DFT results

* CaAu5Ga2 in Immm: r2SCAN+SOC DOS near E_F (about ±0.4 eV) 0.367 states/eV per atom
* Pd₇AlGe₂ in #139: SG4 DOS near E_F (about ±0.4 eV) 0.306 states/eV per atom